Simulation summary

Compound & Case & Functional & Remark & Nearest O neighbour distance from the H solute [Å] & Q_Bader(H solute) [e] & H solute Voronoi volume [Å3] \\
\hline
interstitial H at the (011) twin boundary in monoclinic HfO2 & most stable site, charge +1, one solute atom per 1.13 nm² & r2SCAN meta-GGA & no finite-size charge correction; the two grains differ in potential & 0.97 & 0.59 & 8.1 \\